First-principles data

Within r2SCAN, an O atom (bonded to 3 Ga; 3.43 Å from the defect) at an O vacancy (charge +2; the missing O was bonded to 3 Ga; nearest metals Ga at 1.8 Å, Ga at 2.4 Å, Ga at 2.6 Å, Ga at 2.9 Å and Ga at 3.3 Å) in amorphous gallium-zinc oxide (5:1 Ga:Zn) (remark: not checked against measurements; a learned potential made the glass; includes a lasting rearrangement of the glass; without the cell's charged background, about 0.2 eV higher per unit of positive charge; with the core hole its sign may differ) is found to have an initial-state O 1s core-level binding energy shift relative to the O average in the defect-free film of 0.12 eV and an O 1s BE shift (initial state only, same atom, defective minus pristine) of -0.05 eV.